Computed values

formula	space group	system	functional	remark	result
diffusion of the N self-interstitial along the Σ9 (221)[1-10] symmetric tilt grain boundary in rock-salt TiN	-	-	r²SCAN	not checked against measurements	migration barrier E$_m$, [1$\bar{1}$0] direction 2.88 eV; migration barrier E$_m$, [11$\bar{4}$] direction 3.28 eV; lowest-direction migration energy relative to bulk 2.24 eV; migration barrier in the easiest direction minus the bulk's, plus the segregation energy -3.14 eV
cubic Ni$_3$Si	Pm$\bar{3}$m	diffusion of interstitial Ru	optB86b-vdW on r2SCAN geometries	not checked against measurements; a lower path may be missing	E$_m$ in the (001) plane 1.03 eV; upper bound on the 3D migration barrier 1.34 eV; solution energy at the highest saddle point, relative to bulk Ru 5.12 eV; activation energy for migration as a true interstitial, with no stop on a host atom's site 1.25 eV
orthorhombic Si$_2$Ti	Cmcm	diffusion of interstitial Os, a < c < b	PBEsol on r2SCAN geometries	not checked against measurements	activation energy for migration in the [100] direction 3.25 eV; upper estimate of the hopping barrier for two-dimensional migration within the (010) plane 3.38 eV; upper bound on the 3D migration barrier 4.57 eV; solution energy at the highest saddle point, relative to bulk Os 5.18 eV
hexagonal B$_2$Ta	P6/mmm	diffusion of interstitial Ag	RPBE on r2SCAN geometries	not checked against measurements	E$_m$ in the (001) plane 3.32 eV; upper bound on the 3D migration barrier 4.39 eV; solution energy at the highest saddle point, relative to bulk Ag 12.50 eV; E$_{int}$ − E$_{min}$, with E$_{int}$ for the true interstitial and E$_{min}$ for the lowest-energy form, on a host site 4.24 eV; activation energy for migration as a true interstitial, with no stop on a host atom's site 0.14 eV
zircon (O$_4$SiZr)	-	diffusion of interstitial Au, path: the lowest for long-range travel along one line, charge +1	PBEsol	not checked against measurements	activation barrier for hopping 0.19 eV; volume of migration, defined as +∂E$_m$/∂p -0.2 Å3; slope of migration energy vs. tensile biaxial strain in the (001) plane -11 meV/%; strain coefficient of the migration energy under uniaxial tension along [100] -5 meV/%
tetragonal CNTi$_2$	I4$_1$/amd	Ni diffusion by exchange with a vacancy, ordered-alloy cell, substitutional defect at Ti as a complex with a Ti monovacancy	RPBE on r2SCAN geometries	not checked against measurements; activation energies built on it missed their lab check	activation energy for migration in the [010] direction 3.07 eV; upper bound on the 3D migration barrier 3.08 eV; highest transition-state energy among the impurity hops, referenced to the ground-state impurity–vacancy complex 1.07 eV